With ωB97M-V//ωB97X-D3(BJ), we obtain for the gas-phase dissociation BCl2(OEt) → BCl2 + OEt (remark: not checked against measurements; a structure keeps a stray imaginary mode) a BDE(0 K) of 5.85 eV. Calculations on the gas-phase dissociation Ru(allyl)2(cod) → Ru(allyl)2 + cod (cod: 1,5-cyclooctadiene) with ωB97M-V//ωB97X-D3(BJ) (remark: not checked against measurements; a ground state's spin is unsure) yield a BDE(0 K) of 2.33 eV.